DFT results

Q: What does DFT (LDA) give for SrLiSn [P6₃/mmc] (+1.5% biaxial strain in (0001), no Poisson relaxation)?
A: The energy relative to the unstrained cell is 3.676 meV/atom and the mean in-plane stress, positive in tension is 1.468 GPa.

Q: What does DFT-PBE give for Rb₂PtS₂ [Immm] (-1.2% uniaxial strain parallel to [100]) (remark: doubtful)?
A: The hole mass (harmonic mean over directions) is 1.418 m_e.

Task: estimate the CHGNet 0.3.0 (machine-learned potential) result for RuNi₂Cu₂ [C2/m] (+3% biaxial strain in (100), no Poisson relaxation).
Answer: energy relative to the unstrained cell 24.85 meV/atom and mean in-plane stress, positive in tension 9.806 GPa

Q: What does DFT-r2SCAN give for Ge₂Si [Imma] (shear strain of +0.75% between the [001] and [100] directions)?
A: The hole mass (harmonic mean over directions) is 0.128 m_e, the energy relative to the unstrained cell is 0.260 meV/atom and the shear stress is 0.543 GPa.

Q: What does DFT-PBEsol give for fluorite-type cobalt disilicide ((001)-plane biaxial strain: +0.8%)?
A: The density is 5.069 g/cm³, the mean distance to the nearest neighbour is 2.305 Å, the shortest distance from Co to its first shell of neighbours is 2.305 Å, the longest distance from Co to its first shell of neighbours is 2.305 Å and the strain normal to the (001) plane is -0.985 %.
In the lab, unstrained CoSi2 (cubic, Fm-3m) shows a density of 5 g/cm³.

Task: estimate the GFN1-xTB (tight binding) result for ordered Ge₀.₇₅Si₀.₂₅ [C2/m].
Answer: lowest optical phonon at the zone centre (negative if imaginary) 69.95 cm⁻¹

Q: What does DFT-PBEsol give for CdHgZnS₃ [Imm2]?
A: The volume is 23.0 Å³ per atom.

Q: What does PET-OMat-S (machine-learned potential) give for LaYRh₆Al₄ [P6/mmm]?
A: The formation energy is -0.89 eV per atom.

Task: estimate the PET-OMAD-S (machine-learned potential) result for CuInW2O8 [C2/c] (+1% biaxial strain in the (001) plane, other dimensions held).
Answer: energy relative to the unstrained cell 1.680 meV/atom and mean in-plane stress, positive in tension 2.314 GPa

Task: estimate the WC result for HfNb2N3 [P-3m1] (at 7.5 GPa).
Answer: density of states within about 0.2 eV of the Fermi level 0.410 states/eV per atom

Q: What does DFT-PBEsol give for a 2D form of arsenic triselenide (As₂Se₃) (+1.6% uniaxial strain along the shortest lattice vector, other dimensions fixed)?
A: The mean distance to the nearest neighbour is 2.396 Å, the height between the outermost atoms is 2.916 Å, the shortest distance from As to its first shell of neighbours is 2.380 Å and the longest distance from As to its first shell of neighbours is 2.457 Å.

Task: estimate the AM05 result for Sr₂BiNbO₆ [P4/mmm] (external pressure of 5 GPa).
Answer: density of states within about 0.2 eV of the Fermi level 0.130 states/eV per atom